First-principles data

We ran r2SCAN shifted to the HSE06 gap on triclinic Cu4O(AsO4)2 (P-1, No. 2) and found that its n(589 nm, E nearly ⊥ ac) is 1.89, its principal refractive index at 589 nm (45° from a) is 2.03 and its principal index of refraction at λ = 589 nm with vibration direction 23° from c is 2.05. We ran r2SCAN+rVV10 shifted to the HSE06 gap on monoclinic C4H10INO (P21/c, No. 14) and found that its principal index of refraction at λ = 589 nm with vibration direction 5° from c is 1.72, its b-axis refractive index at 589 nm is 1.72 and its index of refraction at 589 nm approximately perpendicular to the bc-plane is 1.76. We ran r2SCAN shifted to the HSE06 gap + SOC on monoclinic Pb3In2Cl8 (C2/m, No. 12) and found that its b-axis refractive index at 589 nm is 2.20, its principal index of refraction at λ = 589 nm with vibration direction 12° from c is 2.20 and its principal refractive index at 589 nm (12° from a) is 2.25. When monoclinic (N2H6)Br2·2H2O (P21/c, No. 14) is calculated with r2SCAN+rVV10 shifted to the HSE06 gap, the principal refractive index at 589 nm (46° from a) is 1.67, the b-axis refractive index at 589 nm is 1.70 and the principal index of refraction at λ = 589 nm with vibration direction 21° from c is 1.72. When hexagonal Sr3TaN3 (P63/m, No. 176) is calculated with r2SCAN shifted to the HSE06 gap, the no(589 nm) is 2.77 and the refractive index along the c axis at 589 nm is 1.58. We ran r2SCAN shifted to the HSE06 gap on monoclinic Na5PuS5 (C2/m, No. 12) and found that its principal refractive index at 589 nm (29° from a) is 2.03, its index of refraction at 18° to the b-axis for a wavelength of 589 nm is 2.17 and its principal index of refraction at λ = 589 nm with vibration direction 20° from c is 2.43. We ran r2SCAN shifted to the HSE06 gap on Rb2ScPu3O12 (C2) and found that its principal refractive index at 589 nm (27° from a) is 2.17, its principal index of refraction at λ = 589 nm with vibration direction 59° from c is 2.31 and its b-axis refractive index at 589 nm is 2.65. When triclinic Na2FeSnF6 (P1, No. 1) is calculated with r2SCAN+U shifted to the HSE06 gap, the principal refractive index at 589 nm (50° from a) is 1.67, the index of refraction at 21° to the b-axis for a wavelength of 589 nm is 1.67 and the 589 nm index of refraction with vibration direction nearly normal to (001) is 1.69. When C10H10FN2O2V (C2/c) is calculated with r2SCAN+rVV10 shifted to the HSE06 gap, the principal index of refraction at λ = 589 nm with vibration direction 18° from c is 1.74, the b-axis refractive index at 589 nm is 1.87 and the principal refractive index at 589 nm (10° from a) is 1.88. When trigonal TlSrGaF6 (P312, No. 149) is calculated with r2SCAN shifted to the HSE06 gap, the no(589 nm) is 1.54 and the refractive index along the c axis at 589 nm is 1.52. We ran r2SCAN shifted to the HSE06 gap on orthorhombic LiPd2O4 (Imma, No. 74) and found that its refractive index na at 589 nm is 2.78, its b-axis refractive index at 589 nm is 2.87 and its refractive index along the c axis at 589 nm is 3.07. When monoclinic LiICl6 (C2/m, No. 12) is calculated with r2SCAN+rVV10 shifted to the HSE06 gap, the b-axis refractive index at 589 nm is 2.53, the index of refraction at 589 nm approximately perpendicular to the bc-plane is 2.56 and the principal index of refraction at λ = 589 nm with vibration direction 3° from c is 2.60.